CuSnS₂ (space group Pmna) / MS-PBEl / cell volume per atom: 20.2 Å³/atom